Simulation summary

Calculations on an O atom (of a hydroxyl; neighbours Zn at 1.90 Å (which has 4 O), Zn at 1.95 Å (4 O), Ga at 2.26 Å (5 O); H at 1.005 Å; 1.01 Å from the defect) at interstitial H (charge +1; as a hydroxyl; nearest metals Ga at 2.3 Å, Zn at 2.4 Å, Zn at 2.4 Å, Ga at 2.7 Å and Ga at 3.0 Å) in amorphous In-Ga-Zn oxide (In:Ga:Zn = 1:4:1) (1 eV broadening, energy scale calibrated to ZnO's measured peak) with r²SCAN with half a core hole (remark: not checked against measurements; a learned potential made the glass) yield an absolute height of the 1st of 3 peaks in the oxygen K-edge absorption spectrum of 0.77 Mb, an oxygen K-edge photoabsorption cross section at peak 2 of 3 of 1.52 Mb and a σ_abs at the 3rd of 3 O K-edge peaks of 0.58 Mb.